DFT results

r²SCAN run on β-SiC, point defect Ag_{Si}, overall spin moment 2 μB when the defect charge is +1, 3 μB when it is 0 (remark: this method missed its lab check) finished: transition level ε(1+/0) measured from the VBM = 0.19 eV, transition level ε(1+/0) measured down from the CBM = 1.53 eV